Computed values

According to r2SCAN+rVV10, the interface between Pt(001) and Ta$_{3}$N$_{5}$(110) (pseudobrookite type) has a spacing of 1.71 Å. At the r2SCAN+rVV10 level, V(110) [Im-3m] covered by ZrTe$_{2}$(0001) [P-3m1] shows a work of separation of 1.78 J/m², a shortest distance across of 2.64 Å and a contact potential of 0.05 eV. At the r2SCAN+rVV10 with HSE06 band edges level, P43212 Y2Ge2O7(100) on I41/amd ZrSiO4(100) shows a valence offset (film less substrate) of -0.45 eV and a conduction offset (film less substrate) of -1.11 eV. At the r2SCAN level, AlGaN$_{2}$(10-10) covered by TiAl shows an interface energy of 1.07 J/m².